PdSrP2 [Cmcm]
functional: r2SCAN meta-GGA
Pd 4d PDOS per atom integrated over occupied states: 9.2
occupied Pd 4d band center relative to the Fermi level: -3.95 eV
P 3p PDOS per atom integrated over occupied states: 3.9
occupied P 3p band center relative to the Fermi level: -3.56 eV

PdW4V5 [P4/mmm]
functional: r2SCAN meta-GGA
spectral width of the hyperbolic regime: 0.00 eV
average interband contribution to Im(ε) in the 800–2500 nm range: 64

Sr2Ni4SnSi [P-3m1]
functional: r2SCAN meta-GGA
incompressibility: 76 GPa

4H-SnSe2 [P63mc]
functional: r²SCAN+rVV10 shifted to the HSE06 gap
RI at 589 nm (polarization ⊥ c): 3.56
index of refraction along c at a wavelength of 589 nm: 4.06
experiment: SnSe2 (P-3m1): refractive index 3.26 (in the basal plane), refractive index 2.88 (along c)

Ir5Y11O28 [P1]
functional: r2SCAN meta-GGA
volume dependence of the magnetic moment, ∂ln m/∂ln V: 0.03
B: 179 GPa

BiAu2Ba2As [P-6m2]
functional: r²SCAN+rVV10
orbital-resolved DOS at EF for Ba 5d (eV⁻¹ per Ba atom): 0.036
orbital-resolved DOS at EF for Au 5d (eV⁻¹ per Au atom): 0.020
orbital-resolved DOS at EF for Bi 6s (eV⁻¹ per Bi atom): 0.00
orbital-resolved DOS at EF for Bi 6p (eV⁻¹ per Bi atom): 0.11
orbital-resolved DOS at EF for As 4s (eV⁻¹ per As atom): 0.014
orbital-resolved DOS at EF for As 4p (eV⁻¹ per As atom): 0.051

NpMnTlBr6 [P-31c]
functional: r²SCAN+U+rVV10
V/N: 34.8 Å³ per atom

AlZnEr [P63/mmc]
functional: r2SCAN meta-GGA
Er 5d PDOS per atom integrated over occupied states: 2.4
occupied Er 5d band center relative to the Fermi level: -2.04 eV
Zn 3d PDOS per atom integrated over occupied states: 9.9
occupied Zn 3d band center relative to the Fermi level: -7.37 eV
Al 3p PDOS per atom integrated over occupied states: 2.8
occupied Al 3p band center relative to the Fermi level: -2.19 eV

PtUGe [Imm2]
functional: r2SCAN meta-GGA
real part of the dielectric function at 633 nm: 7.7
imaginary part of the dielectric constant at a wavelength of 633 nm: 21

Rb3Ce2PuTe6 [C2/m]
functional: r²SCAN+rVV10
NN Pu–Te separation: 3.17 Å
NN Ce–Te separation: 3.21 Å
NN Rb–Te separation: 3.63 Å

AlGaRh [I4mm]
functional: r2SCAN meta-GGA
Im ε_inter at ħω = 0.5 eV: 0.00
Im ε_inter at ħω = 0.75 eV: 0.03
Im ε_inter at ħω = 1 eV: 0.63
Im ε_inter at ħω = 1.25 eV: 6.0
Im ε_inter at ħω = 1.5 eV: 12
Im ε_inter at ħω = 2 eV: 12

Cs2Zr(IO3)6 [R-3]
functional: r2SCAN meta-GGA
average Bader charge of Cs: 0.91 e
average Bader charge of Zr: 2.76 e
average Bader charge of I: 2.71 e
average Bader charge of O: -1.16 e